## Fe3Sn (Fm-3m)
r²SCAN results
remark: without LO-TO splitting
highest phonon wavenumber at q = 0 (without LO–TO splitting): 254 cm^-1

## α-titanium (P63/mmc)
optB88-vdW results
C13: 82.57 GPa
C33: 191.0 GPa
C44: 38.93 GPa
polycrystalline Poisson's ratio ν (Hill average): 0.336
longitudinal acoustic velocity (polycrystalline average): 6.097 km s⁻¹
isotropic aggregate V_S: 3.030 km s⁻¹
lab value: C13 = 69 GPa (α, hexagonal close-packed, single crystal, 298 K, adiabatic), C33 = 181 GPa (hcp), C44 = 46.7 GPa (hexagonal, single crystal, 293 K), Poisson's ratio = 0.33 (α (hcp), 293 K), longitudinal speed of sound = 6071 m/s, transverse speed of sound = 3182 m/s (293 K)

## Mg3STe2 (P-3m1)
r²SCAN+D3(BJ) results
computed band gap: 1.0 eV

## SnGeSeTe (R3m), +1% uniaxial strain along [0001]
PBE results
lowest zone-centre optic mode frequency (negative when imaginary): 55.91 cm^-1

## corundum-type diindium trisulfide
LDA results
total energy with respect to the I41/amd structure: 0.03 meV atom⁻¹

## LuTaO4 (P2/c), -3% biaxial strain in the (001) plane
PBE results
remark: doubtful
strain energy E_s: 18.57 meV atom⁻¹

## Pt4SiGe3 (Pm), -3.6% (001) biaxial strain, out-of-plane dimension fixed
PBEsol results
density of states N(E) averaged over approximately E_F ± 0.2 eV: 0.444 states/eV per atom

## Al2PSb (R3m), -1.6% biaxial strain in the (11-20) plane
PET-OMAD-S (machine-learned potential) results
mean atomic volume: 24 Å³ per atom